Simulation summary

With r2SCAN-L, we obtain for LiAg2Ge (space group Fm-3m, no. 225) an electronic density of states near the Fermi level (within about 0.2 eV) of 0.255 states/eV per atom and a ⟨v_F⟩ of 9.938 10⁵ m/s.
Calculations on Sr2YInAg2Se6 (space group Cm, no. 8) with r2SCAN (remark: doubtful: this method may have relaxed the cell to another structure than the given one) yield a mean high-frequency relative permittivity of 7.756.
Calculations on half-Heusler HfIrSb with LDA yield a lowest Γ-point phonon frequency excluding acoustic modes (imaginary reported as negative) of 168.5 cm⁻¹.
With PBE0, we obtain for Sc3In2Al2N7 (space group R-3m) a volume per atom of 10.7 Å³/atom.
Calculations on K2Ag2ThS4 (space group C2/m, no. 12) (+1.6% uniaxial strain along [100]) with HSE06 yield a lattice parameter a of 15.39 Å, a unit-cell parameter b of 4.175 Å, a cell parameter along the c axis of 7.743 Å, a mass density of 4.692 g/cc, a mean nearest-neighbor separation of 2.760 Å and a shortest Ag–neighbor distance in the first coordination shell of 2.558 Å.
With r2SCAN+rVV10, we obtain for ScCo4Zn (space group F-43m, no. 216) (+1.5% uniaxial strain along [111]) an electronic density of states near the Fermi level (within about 0.2 eV) of 0.954 states/eV per atom, a near-E_F spin polarization of -54.05 %, a maximum atom-resolved spin moment of 1.747 μB, an E_strained − E_unstrained of 1.176 meV atom⁻¹ and a uniaxial tensile stress (negative in compression) of 2.138 GPa.
Calculations on NaSrGaF6 (space group P312, no. 149) with PBEsol yield a lowest Γ-point phonon frequency excluding acoustic modes (imaginary reported as negative) of 55.80 cm⁻¹, a mean high-frequency relative permittivity of 2.089, a directionally averaged long-wavelength refractive index of 1.445 and a linear birefringence (e-ray index minus o-ray index) of -0.001.
With PBEsol, we obtain for FrRuF6 (space group R-3, no. 148) a volume per atom of 19.0 Å³/atom.